We ran DFT (PBEsol) on Al<sub>2</sub>BaC<sub>2</sub> (P-3m1) and found that its bulk modulus K is 112 GPa. When Ag2CdSiSeTe3 (Cm) is calculated with HISS, the bulk modulus K is 47 GPa. We ran PET-OMAD-S (machine-learned potential) on TiSi<sub>4</sub>C<sub>5</sub> (Imm2) and found that its bulk modulus K is 199 GPa. When AgCu<sub>2</sub>Sr<sub>2</sub> (Immm) is calculated with DFT (PBEsol), the bulk modulus K is 46 GPa. We ran SevenNet-l3i5 (machine-learned potential) on Au<sub>3</sub>Cr (Pm-3m) and found that its bulk modulus K is 126 GPa. When C2NbMo3 (P-3m1) is calculated with DFT (PBEsol), the bulk modulus K is 275 GPa. We ran SevenNet-0 (machine-learned potential) on PdZr<sub>2</sub>Si<sub>2</sub> (Immm) and found that its bulk modulus K is 157 GPa. When CdHfZn4 (P6/mmm) is calculated with DFT (PBEsol), the bulk modulus K is 94 GPa.